{"formula": "diamond cubic Si", "sg": "Fd-3m", "case": "Ge on Si's site next to interstitial C, charge -1, spin 1/2, about Cs symmetry, nucleus: Si with 1 C at 1.80 Å and 3 Si at 2.32 to 2.44 Å, 2.72 Å from the atom with the most spin", "xc": "HSE", "remark": "the isotropic part lacks core polarization", "Fermi-contact hyperfine coupling a for silicon-29 [MHz]": -48.6, "²⁹Si anisotropic HFCC A_aniso (A∥ = A_iso + 2A_aniso) [MHz]": -0.79}
{"formula": "4H-SiC", "sg": "P6₃mc", "case": "substitutional Ga on the Si site (Ga_{Si}), 4H polytype, charge 0, spin 1/2, on the hexagonal site of Si, about C1 symmetry, nucleus: Si with 4 C at 1.85 to 1.89 Å, 1.85 Å from the atom with the most spin", "xc": "HSE", "remark": "the isotropic part lacks core polarization", "Fermi-contact hyperfine coupling a for silicon-29 [MHz]": 16.1, "²⁹Si anisotropic HFCC A_aniso (A∥ = A_iso + 2A_aniso) [MHz]": 0.30}